First-principles data

compound & symmetry & system & theory & remark & result \\
\hline
Cu5Au4Al & P-1 & (122) surface & DFT-r2SCAN & - & γ_surf 1.15 J/m^2 \\
ErBiTe3 & R3m & - & r²SCANh & 4f moments left out & net magnetization 0.00 μB/atom \\
Mg2Ge3O8 & P4332 & - & G₀W₀@r²SCAN, with spin-orbit coupling where it matters, at 300 K & - & hole DOS effective mass (G0W0) 15.14 m_e \\
Ag3AsSe4 & Pmn2_1 & - & DD-r²SCANH with spin-orbit coupling & - & difference between the lowest direct and fundamental band gaps (E_dir − Eg) in DD-r2SCANH 0.00 eV \\
Y6C3Te2 & C2/m & (001) surface plane & DFT-r2SCAN & - & WF 4.54 eV \\
TiSn2 & Fddd & - & DFT-r2SCAN & - & bulk modulus B0 72 GPa \\
lanthanum tungsten nitride & R3c & - & DFT-r2SCAN & - & LTC in the direction of easiest heat flow at 300 K from the phonon Boltzmann equation at the r2SCAN level 7.83 W/m·K \\
Zn2NiSeO6 & R3 & (0001) surface & r²SCAN+U & may be polar & γ_surf 0.94 J/m^2 \\
Ba2ZnSb2 & Ibam & (120) surface plane & r²SCAN+rVV10 & - & γ_surf 0.58 J/m^2 \\
Ba5Nb3O13 & P6_3/m & - & DFT-PBEsol & - & site magnetic moment (max.) 0.89 μ_B; saturation magnetisation μ_0M_s 0.00 T; energy advantage of parallel spin alignment over the best alternative arrangement -4 meV per magnetic atom \\
Nb4H3Se2S6 & P6_3/mmc & - & r²SCAN+rVV10 & - & net transport spin polarization along the majority-spin direction 59 %; root-mean-square Fermi speed ⟨v_F²⟩^(1/2) 1.57 10⁵ m/s; smallest principal plasma frequency 0.89 eV; resistivity × mean free path (ρλ) 146.9 10⁻¹⁶ Ω m²; ρλ figure of merit along the optimum axis 117.9 10⁻¹⁶ Ω m²; worst-axis ρλ product 167.4 10⁻¹⁶ Ω m² \\
Ga2TiO5 & Cmcm & - & DFT-r2SCAN & - & density 5.00 g/cc; decomposition energy (negative if stable) 43 meV/atom; E_coh 5.58 eV per atom \\
Ba8HfTi7O24 & I4mm & - & DFT-HSE06 & without LO-TO splitting & maximum zone-center phonon frequency (no LO-TO splitting) 824 1/cm \\
AgMgGaTe3 & Cm & - & DFT-r2SCAN & - & density 5.08 g/cc; decomposition energy (negative if stable) 29 meV/atom; E_coh 2.92 eV per atom \\
CuCd2GaTe4 & I-42m & - & r²SCAN+rVV10 & - & phononic thermal conductivity κph parallel to the crystallographic a axis at 300 K from the BTE at the r2SCAN level 4.53 W/m·K; lattice thermal conductivity along the b axis at 300 K (BTE, r2SCAN) 4.53 W/m·K; r2SCAN BTE lattice thermal conductivity along c at 300 K 3.80 W/m·K; κ-weighted median phonon MFP (r2SCAN, BTE, 300 K) 94.3 nm; isotopically pure average lattice thermal conductivity at 300 K (r2SCAN, BTE) 4.34 W/m·K; 4-phonon to total scattering rate ratio τ_4ph⁻¹/τ_tot⁻¹ for heat-carrying modes at 300 K (r2SCAN with dispersion correction) 19 % \\
Ho2Ga3Si & P6/mmm & spin-orbit: if heavy & linear response in r²SCAN & - & λep 0.48 \\